Computed values

With N12-SX, we obtain for a (001)-oriented YAgSSe surface (P21, no. 4) (13.0 Å thick layer) an IP of 6.39 eV.